Simulation summary

Ta2VC2Si [I4mm, no. 107]
functional: r2SCAN+SOC
density of electronic states g(E) within roughly 0.2 eV on either side of the Fermi level: 0.354 states/eV per atom